Calculated properties

Ga2InRu (space group #31) by DFT-HSE06 -> theoretical VBM–CBM gap 0.73 eV
BeRb3Cl5 (space group #225) by r2SCAN+rVV10 -> theoretical VBM–CBM gap 5.05 eV
Li2MgTi3O8 (space group R-3m) by DFT-HSE06 -> theoretical VBM–CBM gap 4.13 eV
Tl3ZrSc4 (space group #140) by DFT-r2SCAN -> theoretical VBM–CBM gap 0.00 eV
SnHfSr2N4 (space group #10) by DFT-HSE06 -> theoretical VBM–CBM gap 1.99 eV
PdCdCl4 (space group #113) by DFT-HSE06 -> theoretical VBM–CBM gap 1.91 eV
KGaS2O8 (space group #147) by DFT-HSE06 -> theoretical VBM–CBM gap 7.07 eV
Ga5PdHf (space group #123) by DFT-r2SCAN -> theoretical VBM–CBM gap 0.00 eV
Sc2SrO4 (space group #63) by r2SCAN+U -> theoretical VBM–CBM gap 3.32 eV
Ra3(O2)F4 (space group P21/c) by DFT-HSE06 -> theoretical VBM–CBM gap 4.56 eV
VTlCl3 (space group #62) by r2SCAN+U+rVV10 -> theoretical VBM–CBM gap 2.84 eV
AgRbF4 (space group #140) by DFT-HSE06 -> theoretical VBM–CBM gap 4.00 eV
Lu2NbO6H (space group #7) by DD-r2SCANH with spin-orbit coupling -> theoretical VBM–CBM gap 5.73 eV
elpasolite AlLiK2F6 by DD-r2SCANH -> theoretical VBM–CBM gap 14.26 eV
CaHfN2 (space group R-3m) by r2SCAN+rVV10 -> theoretical VBM–CBM gap 0.83 eV
CaSrSi (space group #62) by DD-r2SCANH with spin-orbit coupling -> theoretical VBM–CBM gap 0.99 eV